Computed values

Crystal, Symmetry, Functional, Calculated band gap Eg [eV]
Au3GaO4, P-1, HSE06, 0.9
Ba2OSe, P4/nmm, r2SCAN+rVV10, 2.4
CaHg3As6O18Br2, P1, HSE06, 2.8
FeCo2Pd2Pt, Cmmm, r2SCAN, 0.0
Co2Hf2NbN5, R-3m, r2SCAN, 0.0
CuMnVSe4, I222, r2SCAN+rVV10, 0.5
BaMnFe4O8, P31c, r2SCAN+U, 2.0
rubidium orthosilicate (Rb4SiO4), I-4, r2SCAN, 2.8